Simulation summary

Compound & Theory & Remark & Result \\
\hline
manganese adatom on iridium (111) & transition-state theory on PBEsol with r2SCAN+rVV10's prefactor & the same calculation in r2SCAN+rVV10 missed its lab check on barriers & jump rate per path along the easiest diffusion direction at 25 °C 6.2e+08 s⁻¹; jump rate per path along the easiest diffusion direction at 100 °C 3.3e+09 s⁻¹; jump rate per path along the easiest diffusion direction at 250 °C 2.2e+10 s⁻¹; jump rate per path along the easiest diffusion direction at 400 °C 6.2e+10 s⁻¹ \\
rhodium adatom on copper (110) & transition-state theory on r2SCAN+rVV10 & this method missed its lab check on barriers & jump rate per path along the easiest diffusion direction at 25 °C 140000 s⁻¹; jump rate per path along the easiest diffusion direction at 100 °C 3.9e+06 s⁻¹; jump rate per path along the easiest diffusion direction at 250 °C 1.8e+08 s⁻¹; jump rate per path along the easiest diffusion direction at 400 °C 1.5e+09 s⁻¹ \\
gold adatom on titanium (0001) & transition-state theory on PBEsol & the same calculation in r2SCAN+rVV10 missed its lab check on barriers; the program warned about an electronic state & jump rate per path along the easiest diffusion direction at 25 °C 2.3e+10 s⁻¹; jump rate per path along the easiest diffusion direction at 100 °C 5.5e+10 s⁻¹ \\
single Co adatom on 1 ML pseudomorphic W/Ru(0001) & transition-state theory on r2SCAN+rVV10 & not checked against measurements; functionals disagree on its spin; the added element's arrangement is assumed & jump rate per path along the easiest diffusion direction at 25 °C 3.4e+10 s⁻¹; jump rate per path along the easiest diffusion direction at 100 °C 8.1e+10 s⁻¹ \\
palladium adatom on cobalt (0001) & transition-state theory on RPBE & the same calculation in r2SCAN+rVV10 missed its lab check on barriers; only a scale, as the barrier is under 3 kT & jump rate per path along the easiest diffusion direction at 250 °C 1.7e+11 s⁻¹; jump rate per path along the easiest diffusion direction at 400 °C 2.9e+11 s⁻¹ \\
single Mo adatom on W(110) with Cr in a quarter of its top layer & transition-state theory on r2SCAN+rVV10 with PBEsol's prefactor & not checked against measurements; the slab's magnetism may be an artefact; the added element's arrangement is assumed & jump rate per path along the easiest diffusion direction at 25 °C 2.4e-08 s⁻¹; jump rate per path along the easiest diffusion direction at 100 °C 0.00024 s⁻¹; jump rate per path along the easiest diffusion direction at 250 °C 8.9 s⁻¹; jump rate per path along the easiest diffusion direction at 400 °C 3000 s⁻¹ \\
individual Pd adatom on the (111) face of palladium & transition-state theory on r2SCAN+rVV10 with PBEsol's prefactor & this method missed its lab check on barriers; the slab's magnetism may be an artefact; only a scale, as the barrier is under 3 kT & jump rate per path along the easiest diffusion direction at 250 °C 1.2e+11 s⁻¹; jump rate per path along the easiest diffusion direction at 400 °C 2.2e+11 s⁻¹ \\
tantalum adatom on aluminum (111) & transition-state theory on r2SCAN+rVV10 & this method missed its lab check on barriers; the prefactor is assumed, and may be tenfold off & jump rate per path along the easiest diffusion direction at 25 °C 2.9e+10 s⁻¹; jump rate per path along the easiest diffusion direction at 100 °C 1.1e+11 s⁻¹; jump rate per path along the easiest diffusion direction at 250 °C 5.1e+11 s⁻¹ \\
single Co adatom on 1 ML pseudomorphic W/Ta(110) & transition-state theory on PBEsol with r2SCAN+rVV10's prefactor & not checked against measurements; the added element's arrangement is assumed & jump rate per path along the easiest diffusion direction at 25 °C 66 s⁻¹; jump rate per path along the easiest diffusion direction at 100 °C 8100 s⁻¹; jump rate per path along the easiest diffusion direction at 250 °C 1.9e+06 s⁻¹; jump rate per path along the easiest diffusion direction at 400 °C 4.1e+07 s⁻¹ \\
lone chlorine adatom on monolayer MoS₂ & transition-state theory on r2SCAN+rVV10 & this method missed its lab check on barriers; the prefactor is assumed, and may be tenfold off & jump rate per path along the easiest diffusion direction at 25 °C 7.8e+07 s⁻¹; jump rate per path along the easiest diffusion direction at 100 °C 9.4e+08 s⁻¹; jump rate per path along the easiest diffusion direction at 250 °C 1.8e+10 s⁻¹; jump rate per path along the easiest diffusion direction at 400 °C 9.5e+10 s⁻¹ \\
single Cu adatom on 1 ML pseudomorphic Ru/Rh(111) & transition-state theory on r2SCAN+rVV10 with PBEsol's prefactor & not checked against measurements; the program warned about an electronic state; the slab's magnetism may be an artefact; the added element's arrangement is assumed; only a scale, as the barrier is under 3 kT & jump rate per path along the easiest diffusion direction at 250 °C 1.5e+11 s⁻¹; jump rate per path along the easiest diffusion direction at 400 °C 2.7e+11 s⁻¹ \\
individual Mo ad-atom on Mo(110) whose topmost layer has one in four atoms replaced by Pb & transition-state theory on r2SCAN+rVV10 & not checked against measurements; the adatom is metastable, as it's lower once it enters or rearranges the surface; the added element's arrangement is assumed & jump rate per path along the easiest diffusion direction at 25 °C 5.3e-13 s⁻¹; jump rate per path along the easiest diffusion direction at 100 °C 5.6e-08 s⁻¹; jump rate per path along the easiest diffusion direction at 250 °C 0.031 s⁻¹; jump rate per path along the easiest diffusion direction at 400 °C 46 s⁻¹ \\